Simulation summary

CuI:Li (N_Li = 10^15 cm⁻³, T_growth = 150 °C, anion share = 0.85) | HSE (33% exact exchange) defect energies in mass action | log10 hole carrier concentration (cm-3): 20.17 | dopant chemical potential relative to saturation: -0.420 eV
Bi2La in I4/mmm, No. 139 | r²SCAN+rVV10 | volumetric mass density: 8.33 g/cm³ | decomposition energy ΔEd (compound minus competing phases): 172 meV per atom | cohesive energy of the solid: 3.81 eV per atom | DOS(EF): 0.40 per eV per atom
Cl|Si2Ge2|H at +1% strain with 12.5×10¹² holes per cm² | VASP (PBE, rigid bands) | ΔEg (Stark): -121 meV
Ru2MoZr in I4/mmm, No. 139 | r²SCAN+rVV10 | average volume per atom: 15.8 A^3/atom
IrOsThP2 in P4/nmm, No. 129 | r2SCAN | formation enthalpy: -1.06 eV per atom
MoK4O5 in P-1, No. 2 | r2SCAN | decomposition energy ΔEd (compound minus competing phases): 35 meV per atom
AlIn3Sb4 (strain: +1%) | VASP (mBJ) | radiative recombination rate constant B: 0.569 10⁻¹⁰ cm³/s | base-10 logarithm of the direct hole Auger coefficient: -29.09 cm⁶/s | height of the lowest X or L valley: 0.349 eV
MoTe2:Nb (N_Nb = 10^20.52 cm⁻³, T_growth = 800 °C, anion share = 0.6) | Our DFT code (r²SCAN) | log10 hole carrier concentration (cm-3): 20.52 | acceptor depth: 0.0649 eV | log₁₀ of the solute saturation concentration in cm⁻³: 21.07 | dopant chemical potential relative to saturation: -0.256 eV
In2O(PO4) in P-1 | r²SCAN+rVV10 | formation enthalpy: -2.15 eV per atom
LiBa2ScSi2 in P-4m2, (001) surface | r²SCAN+rVV10 | surface energy: 0.40 J/m²
VCo3 in Pm-3m, (110) surface, no spin | PBE | surface energy: 3.07 J/m²
hBN with C on B(0,0) B(1,-1) B(2,0) N(-1,-1) N(0,0) N(1,-1) and O on N(-1,-2) and Be on B(0,-1) at (−1, −1)% strain | ΔSCF with r²SCAN (spin-purified singlet) | zero-phonon transition energy: 1.815 eV
MgTe:Li (N_Li = 10^17.62 cm⁻³, T_growth = 1000 °C, anion share = 0.95) | VASP (PBEsol) | log10 hole carrier concentration (cm-3): 16.92 | log₁₀ of the solute saturation concentration in cm⁻³: 21.48 | dopant chemical potential relative to saturation: -1.03 eV
Th2BiN2 in I4/mmm, No. 139 | PBE | formation enthalpy: -1.50 eV per atom
GaIrBa in P4/nmm, No. 129 | r²SCAN+rVV10 | average volume per atom: 26.1 A^3/atom
hexagonal 4H-SiC with Al at a doping level of 10^20.2 cm⁻³ (growth conditions: 2200 °C, anion share 1) | HSE06 defect energies in mass action | log10 hole carrier concentration (cm-3): 19.21 | log₁₀ of the solute saturation concentration in cm⁻³: 20.30 | dopant chemical potential relative to saturation: -0.0959 eV
Al3AuRu2 in P-3m1, No. 164 | r2SCAN | formation enthalpy: -0.64 eV per atom
niobium diantimonide in C2/m, No. 12 | r2SCAN | formation enthalpy: -0.32 eV per atom
doped In4AsP3 layer (d = 0.5 µm, N = 1·10¹⁵ cm⁻³) | VASP (mBJ) | BV: 24.5 V | log₁₀ of the tunnelling current density Jt at the breakdown voltage: -10 A/cm² | electron ionization threshold energy: 3.18 eV | electron drift velocity at breakdown: 0.503 10⁷ cm/s
FeB-type zirconium monogermanide | r2SCAN | total magnetic moment per atom: 0.00 Bohr magnetons per atom
Nb2ZrCaN4 in R-3m, No. 166 | PBE | formation enthalpy: -1.27 eV per atom
NbIO6 in P312, No. 149 | HSE06 | calculated lowest direct bandgap: 3.17 eV
(001)-oriented PtPdSi surface in C2/m, No. 12 | PET-MAD | CO2 dissociation TS energy from a machine-learning potential on structures it optimized: 0.73 eV | ΔE_ads of undissociated CO2 (relaxed and computed with an ML potential): -0.28 eV | dissociative adsorption energy of CO2 with fragments on neighboring sites, relaxed and evaluated with a machine-learned potential: 0.07 eV
(001)-oriented Mo3Ta5TiLa surface in P4/nmm, No. 129 | r2SCAN | surface energy: 0.69 J/m²
ScCuS2 in P2/m, No. 10 | r²SCAN+rVV10 | formation enthalpy: -1.50 eV per atom
WS2:As (N_As = 10^19 cm⁻³, T_growth = 900 °C, anion share = 0.1) | HSE06 defect energies in mass action | log10 hole carrier concentration (cm-3): 17.96 | dopant chemical potential relative to saturation: -0.0276 eV
barium yttrium oxide in Pnma, No. 62 | r2SCAN | total magnetic moment per atom: 0.00 Bohr magnetons per atom
ErNaSe2 in R-3m, No. 166, point defect H_i | the study of a defect (r²SCAN, against HSE06's band edges) | formation energy of H_i⁺ at the VBM: 0.73 eV | ΔEf of the defect at midgap under optimal growth conditions for its formation: 2.09 eV
BaLuInO4 in Pnma | r2SCAN | average volume per atom: 14.5 A^3/atom
Pb2Pt2Ac in P4/nmm, No. 129 | r2SCAN | total magnetic moment per atom: 0.00 Bohr magnetons per atom
Ru2SmCP in Cmcm, No. 63 | r2SCAN | formation enthalpy: -0.77 eV per atom
BAs, doped with 10^17.45 cm⁻³ Si, grown at 850 °C with anion share 0 and 10^−1 bar of hydrogen, annealed at 600 °C | VASP (PBEsol with hybrid band edges) | log10 hole carrier concentration (cm-3): 17.36 | acceptor depth: 0.0461 eV | base-10 logarithm of the compensating charge per cubic centimeter: 12.4 | dopant chemical potential relative to saturation: -0.591 eV